Compound, Symmetry, System, Functional, Result
SnSi₇, #160, "Al(Si) (site 7 of 7), 14.3% Al-doped", PBEsol, length of lattice vector a 3.920 Å; c lattice constant 40.10 Å; mean dopant–neighbour distance over the 4 closest atoms 2.513 Å; volumetric strain based on volume per atom 2.891 %
MgZnCl₄, #12, -, PBE+D3(BJ), length of lattice vector a 11.87 Å; b 3.584 Å; c lattice constant 6.199 Å; D_calc 2.961 g/cm^3; mean distance to the closest neighbouring atom 2.478 Å; lattice parameter β (conventional cell) 100.0 °